Calculated properties

We ran r²SCAN on a neutral O interstitial in lacunar spinel Nb4GaS8 (26-atom supercell, elemental reference states) (remark: doubtful: it includes the strain energy of another functional's geometry) and found that its energy of formation is -0.2 eV. When the (11-20) surface of MgPb3S4 in R-3m (10.1 Å film) is calculated with HSE06, the calculated bandgap energy is 1.1 eV. When neutral vanadium on the Si site in Zr2VSi2 in No. 127 (30-atom supercell, elemental reference states) is calculated with GGA-PBEsol, the energy of formation is 3.5 eV. When a (10-10) thin film of Y3Ni2CuAl3 (thickness: approx. 12 Å, indexing: ordered cell, substitution: La for outermost Y) is calculated with LDA, the D(E) averaged from about 0.2 eV below to about 0.2 eV above EF is 0.773 states/eV per atom. We ran GGA-PBEsol on the CaYPt2 (110) surface in No. 123 (7.3 Å thick layer) and found that its electron work function is 3.4 eV. We ran r²SCAN on a neutral missing N atom (next to 3 Hf and 3 Nb) in Hf3ZrNb2N6 in No. 187 (48 atoms per supercell) and found that its D(E) averaged from about 0.4 eV below to about 0.4 eV above EF is 0.335 states/eV per atom. We ran LDA on ScPdCu3Ni in No. 160 (remark: doubtful: it includes the strain energy of another functional's geometry) and found that its excess enthalpy over a mechanical mixture of F-43m ScPdNi4 and F-43m ScPdCu4 is -6.900 meV per atom. We ran WC on a (100) thin film of TiIrAu (thickness ≈ 13 Å, indices referred to the ordered cell) and found that its calculated bandgap energy is 0.0 eV. We ran r²SCAN on a neutral missing Ag atom (site 2 of 2) in LiAg2SbS4 in No. 82 (32 atoms per supercell) and found that its average outward breathing displacement of the defect's nearest neighbours is -0.116 Å and its largest displacement magnitude among host-lattice atoms is 0.123 Å. We ran DD-RSH-CAM on a Mn-on-Fe substitution in NaFeO2 in No. 7 (1/8 substitution) and found that its calculated width of the largest electronic gap close to EF is 4.339 eV, its calculated E_LUMO − E_HOMO is 4.339 eV, its net spin magnetization integrated over the cell is 1 μB and its largest atomic spin magnetic moment is 4.184 μB. We ran LDA on La6PSb5 in C2/m and found that its D(E) averaged from about 0.4 eV below to about 0.4 eV above EF is 0.207 states/eV per atom. We ran GGA-PBEsol on Pt substituting for Pd in Cs2PdH2 in Pnnm (1 in 6) and found that its substitution energy E_sub is -0.3 eV.